DFT results

Compound  Symmetry  Case  observed  Method  Result
TaVO5  P212121  -  -  r2SCAN+rVV10  shear modulus G 42 GPa; Young's modulus of elasticity 94 GPa
tetragonal ZnCdTe2  I-42d  -  -  PBEsol, with HSE06's band energies  acoustic-phonon contribution to the hole resistivity, to the nearest 5% 10 %; momentum scattering time of holes 35 fs; mobility of holes in the c direction for tetragonal, trigonal or hexagonal symmetry 120 cm2/V·s; μ_h (best axis, full matrix elements) 120 cm2/V·s; magnitude of the thermoelectric power α for hole doping of 10¹⁸ cm⁻³ within that model 440 μV K⁻¹; hole DOS effective mass from the HSE06 band structure 0.68 m_e
alpha-diiron trioxide  -  -  band gap 2.2 eV (hematite)  r2SCAN+U  calculated electronic band gap 2.44 eV
MgTiV(PO4)3  R3c  -  -  r2SCAN+U  E_f -2.77 eV/atom
monoclinic Zn2TeS  Cm  -  -  Boltzmann equation in r2SCAN  relative coherence contribution to the lattice thermal conductivity at 300 K (BTE, r2SCAN) 0.82 %; κ_L anisotropy (max/min) at 300 K from the r²SCAN phonon BTE 1.27; r2SCAN phonon thermal conductivity κ_ph in the direction of poorest heat conduction at 300 K 9.60 W/mK; mean ratio of phonon line width to phonon frequency at 300 K (DFT-BTE, r2SCAN) 1.69 %; lattice thermal conductivity (κ_xx + κ_yy + κ_zz)/3 at 300 K (r2SCAN, BTE) 10.90 W/mK
orthorhombic GaCuSeS  I212121  -  -  Boltzmann equation in the hybrid HSE06  relative coherence contribution to the lattice thermal conductivity at 300 K (BTE, HSE06) 2.10 %; HSE06 Boltzmann-transport lattice thermal conductivity anisotropy (highest/lowest direction) at 300 K 1.07; lattice contribution to the thermal conductivity at 300 K, minimized over direction (Boltzmann equation, HSE06 hybrid functional) 6.30 W/mK; average fractional linewidth Γ/ω at T = 300 K from the HSE06 phonon BTE 2.87 %; Tr(κ_ph)/3 at 300 K at the HSE06 level 6.54 W/mK
monoclinic Sn2AgAs3  Cc  (010) facet  -  r2SCAN+rVV10  E_surf 0.67 J/m^2
tetragonal LaOF  P4/nmm  (101) surface  -  DFT (r2SCAN)  E_surf 0.66 J/m^2
trigonal ScCu2YTe4  P3m1  temperature: 300, bands: hse06, carriers: holes, doping: 19  -  perturbation theory (r2SCAN)  ε_∞ (AMSET input) 12.2
Y4P2Cl3  P-3m1  -  -  PBEsol with the coupling to phonons  electronic heat capacity coefficient γ_el 10.74 mJ/(mol K²)
ZrSi2O6  C2/c  (110) surface  -  DFT (r2SCAN)  E_surf 1.46 J/m^2
trigonal TiYSbO6  P312  -  -  DFT (r2SCAN)  cell volume per atom 12.5 Å³ per atom